DFT results

formula; space group; system; functional; remark; result
Al2GaScN4; P4mm, no. 99; pressure: 4 GPa; PET-MAD-S 1.6 (machine-learned potential); -; atomic volume 9.2 Å^3/atom
GaIn3TeS3; Pm, no. 6; +1% equibiaxial strain in (001); DFT-r2SCAN; -; "lowest q = 0 optical phonon frequency ν_opt (minus sign if imaginary) 42.35 1/cm; one-third of the trace of the high-frequency dielectric tensor 9.009; direction-averaged n(0) 3.002"
SiSe2; P3_221, no. 154; -; DFT-PBEsol; -; "lowest q = 0 optical phonon frequency ν_opt (minus sign if imaginary) 32.33 1/cm; one-third of the trace of the high-frequency dielectric tensor 8.358; direction-averaged n(0) 2.891; birefringence (ne − no) 0.322"
Mg3Sn3S4Se2; P3m1; -; DFT-PBEsol; -; formation energy per atom -0.89 eV per atom
MoVZr; P3m1, no. 156; -; DFT-PBEsol; -; "elastic stiffness constant C13 134.1 GPa; elastic stiffness constant C33 197.7 GPa; elastic stiffness constant C44 69.66 GPa; direction-averaged Drude plasma frequency 5.148 eV; in-plane Drude plasma frequency 4.694 eV; c-axis Drude plasma frequency 5.954 eV"
Al6Zn2Rh; P-62m, no. 189; -; DFT-r2SCAN; -; "phonon contribution to the basal-plane electrical resistivity at 300 K 23.02 μΩ·cm; phonon-limited electrical resistivity ρc at 300 K 11.98 μΩ·cm; electron-phonon interaction constant lambda 0.608; electron mean free path (EMFP) at 300 K 8.816 nm"
MnCoCaGe2; I-4m2, no. 119; +1.5% equibiaxial strain in (001); DFT-r2SCAN; -; lowest q = 0 optical phonon frequency ν_opt (minus sign if imaginary) -320.1 1/cm
Y2Ge2O7; C2/m; -; DFT-r2SCAN; -; formation energy per atom -2.84 eV per atom
Ga4CaBaO8; Imm2, no. 44; pressure: 10 GPa; r²SCAN+D3(BJ)-ATM; -; computed minimum direct band gap 4.056 eV
La3O2S; P-3m1, no. 164; -; r²SCAN+rVV10+SOC; -; DOS within ~0.2 eV of EF 0.397 states/eV per atom
Ga6InN7; R3m, no. 160; -; DFT-PBEsol; -; "elastic stiffness constant C13 87.59 GPa; elastic stiffness constant C33 372.8 GPa; elastic stiffness constant C44 77.53 GPa; polycrystalline Poisson's ratio ν (Hill average) 0.277; HV (empirical estimate) 13.99 GPa; longitudinal sound speed in the polycrystalline material 6.919 km/s"
Ag2BaS2; P-3m1, no. 164; -; DFT-HSE06; -; computed minimum direct band gap 1.994 eV
Sc2AsO; R-3m; -; DFT-PBEsol; -; "DOS within ~0.2 eV of EF 0.439 states/eV per atom; ⟨vF⟩ 4.288 10⁵ m/s; polycrystalline shear modulus in the Voigt-Reuss-Hill approximation 67.31 GPa; modulus of elasticity (Hill average) 170.8 GPa; elastic stiffness constant C11 185.9 GPa; elastic stiffness constant C12 83.61 GPa"
CuVO3; Cmcm; -; HISS; -; atomic volume 14.2 Å^3/atom
Ca2Cs4TeS3; Cm, no. 8; -; DFT-r2SCAN; -; formation energy per atom -1.64 eV per atom
Mn3Ir3CrV; P-6m2, no. 187; -; DFT (LDA); -; computed band gap Eg 0.00 eV
Mg2SiO4; P-3m1, no. 164; -1.2% uniaxial deformation along [1-100]; rigid-ion Morse (force field); -; "strain energy per atom 0.533 meV per atom; σ (uniaxial, tension positive) -1.358 GPa"
BaW2O6; C2/m; -; DFT-PBEsol; without LO-TO splitting; top zone-centre optical mode 754 1/cm
Zn3CdS4; R3m, no. 160; pressure: 6 GPa; DFT-r2SCAN; -; atomic volume 19.5 Å^3/atom
FeVF6; R-3, no. 148; -2% equibiaxial strain in (0001); DFT-PBEsol; -; lowest q = 0 optical phonon frequency ν_opt (minus sign if imaginary) 72.82 1/cm
HfV3Si2C6; P3m1; -; DFT-r2SCAN; -; computed band gap Eg 0.00 eV
AgYSe2; P2_12_12_1, no. 19; -; PET-OMat-S (machine-learned potential); -; atomic volume 25.1 Å^3/atom
Au3V2Nb; P4/mmm, no. 123; -; MACE-MPA-0 (machine-learned potential); -; "polycrystalline shear modulus in the Voigt-Reuss-Hill approximation 62.98 GPa; modulus of elasticity (Hill average) 167.4 GPa; elastic stiffness constant C11 233.1 GPa; elastic stiffness constant C12 108.0 GPa; elastic stiffness constant C13 136.7 GPa; elastic stiffness constant C33 240.7 GPa"
VAg3Te4; P-43m, no. 215; -; vdW-DF; -; "polycrystalline shear modulus in the Voigt-Reuss-Hill approximation 5.77 GPa; modulus of elasticity (Hill average) 15.63 GPa; elastic stiffness constant C11 28.36 GPa; elastic stiffness constant C12 12.79 GPa; elastic stiffness constant C44 4.71 GPa"